Task: estimate the MS2 result for a 2D sheet of Sn3H (remark: doubtful).
Answer: electron work function 4.70 eV

Q: What does DFT (LDA) give for the (001) face of Ti3CN2 (I4/mmm, #139) (6.4 Å film)?
A: The electron work function is 3.39 eV.

Task: estimate the DFT (r2SCAN) result for a (100) thin film of OsSb2 (about 9 Å thick, with P for the outermost Sb).
Answer: electron work function 5.03 eV

Task: estimate the DFT (r2SCAN) result for the (010) face of PtNiSi2 (Pmc21, #26) (11.6 Å film).
Answer: electron work function 4.69 eV

Task: estimate the rev-vdW-DF2 result for the (0001) face of beta-Sn3N4 (P63/m, #176) (5.2 Å film).
Answer: electron work function 5.88 eV

Q: What does WC give for the (010) face of MoP2 (Cmc21, #36) (22.5 Å film)?
A: The electron work function is 4.84 eV.

Q: What does DFT-PBE give for a (111) thin film of Au (about 7 Å thick, with Ag for the outermost Au)?
A: The electron work function is 4.59 eV.

Q: What does DFT-PBE give for the (0001) surface of ScHf3 (P63/mmc) (10.1 Å film)?
A: The electron work function is 4.18 eV.

Q: What does DFT-PBEsol give for the (0001) face of MnFe2Ni9 (P-3m1, #164) (18.2 Å film)?
A: The electron work function is 5.21 eV.

In the lab, TaAl3 (phase not stated) shows a work function of 3 eV (1500 K, approximate).
Q: What does DFT-PBE give for the (100) surface of D022 TaAl3 (I4/mmm) (5.8 Å film)?
A: The electron work function is 4.38 eV.

Task: estimate the DFT-PBE result for the (010) face of PdTeSe (P21/c, #14) (6.4 Å film).
Answer: electron work function 4.96 eV

Q: What does DFT-PBE give for the (100) face of RuCuAl4 (I422, #97) (6.0 Å film)?
A: The electron work function is 4.27 eV.

Q: What does DFT (LDA) give for the (11-20) face of YTaC2 (R-3m, #166) (9.7 Å film)?
A: The electron work function is 3.49 eV.

In the lab, Co (fcc, Fm-3m) shows a work function of 5 eV.
Task: estimate the DFT-PBEsol result for the (111) face of fcc Co (14.0 Å film).
Answer: electron work function 5.20 eV

Task: estimate the DFT-PBEsol result for the (11-20) face of HfTi2 (P-6m2, #187) (9.3 Å film).
Answer: electron work function 4.36 eV

Q: What does PBE+D3(BJ) give for a sheet of SnCuO2 (P4mm) (1 layer) (remark: doubtful)?
A: The electron work function is 5.17 eV.

Task: estimate the revPBE result for the (100) surface of Cu2Sb (P4/nmm) (8.1 Å film).
Answer: electron work function 4.58 eV

Q: What does r2SCAN+rVV10 give for the (11-20) surface of Ni3Cu3Al2 (R-3m) (4.1 Å film)?
A: The electron work function is 4.82 eV.

Q: What does DFT (LDA) give for a (110) thin film of CuGaAl (about 8 Å thick, with In for the outermost Al)?
A: The electron work function is 4.75 eV.

Task: estimate the DFT-PBEsol result for the (10-10) face of C14 ZrMn2 (12.6 Å film).
Answer: electron work function 3.62 eV

Task: estimate the WC result for a (0001) film of Ni (about 8 Å thick, with Fe for the outermost Ni).
Answer: electron work function 4.90 eV

Q: What does DFT (r2SCAN) give for selenium substituting for sulfur in a sheet of TaS2 (1 in 24)?
A: The electron work function is 5.15 eV.

Task: estimate the DFT-PBE result for the (010) face of NiPdGe2 (Pmn21, #31) (11.3 Å film).
Answer: electron work function 4.56 eV

Q: What does DFT (r2SCAN) give for the (110) face of CsCl-type RuAl (8.5 Å film)?
A: The electron work function is 4.73 eV.